First-principles data

At the r2SCAN+D3(BJ) level, C6H2Br4 [P21/c] (remark: doubtful) shows a harmonic mean of the directional hole effective masses of 1.686 m0.
According to GGA-PBEsol, monoclinic ordered Cs$_{0.5}$Rb$_{0.5}$NaCdO$_2$ [C2, monoclinic] has a harmonic mean of the directional hole effective masses of 1.261 m0.
At the LDA (VWN) level, rhombohedral Bi$_2$CaS$_4$ [R$\bar{3}$m, rhombohedral] shows a harmonic mean of the directional hole effective masses of 0.910 m0.
According to r2SCAN+D4, monoclinic SiH$_3$F (fluorosilane) [P2$_1$/c, monoclinic] (remark: doubtful) has a harmonic mean of the directional hole effective masses of 2.431 m0.
At the MVS level, trigonal ORb$_6$Se$_2$ [P$\bar{3}$m1, trigonal] (remark: doubtful) shows a harmonic mean of the directional hole effective masses of 3.562 m0.
According to HLE17, In3Y4BN8 [P3m1] (at 2.5 GPa) (remark: doubtful) has a harmonic mean of the directional hole effective masses of 0.362 m0.
At the DFT-LDA level, monoclinic ordered Al$_{0.25}$Ga$_{0.75}$SCl [Cm, monoclinic] (remark: doubtful) shows a harmonic mean of the directional hole effective masses of 1.518 m0.
According to r2SCAN+D3(BJ), ZrP2O6H2 [P-3m1] (-1.6% biaxial strain in the (0001) plane) has a harmonic mean of the directional hole effective masses of 1.809 m0, a strain energy E$_s$ of 4.666 meV/atom and an average in-plane stress (σ$_{xx}$ + σ$_{yy}$)/2 (tensile > 0) of -3.517 GPa.